- rock-salt ZrN in Fm-3m, (001) surface, 9.1 Å film: rev-vdW-DF2 density of states within about 0.2 eV of the Fermi level 0.464 states/eV per atom
- In2GaB3Al2P8 in Pm: PET-MAD-S 1.6 (machine-learned potential) bulk modulus 95 GPa
- CdHgS2 (cadmium mercury sulfide) in R3m, rhombohedral, (11-20) face, slab thickness = 8.4 Å: PBE mean distance to the nearest neighbour 2.508 Å, distance between the film's outermost nuclei 6.778 Å, shortest distance between two atoms 2.488 Å
- rock-salt LiF, S(F), 1 of 16 replaced: PBE net spin moment of the cell 1 μB, largest spin moment on one atom 0.692 μB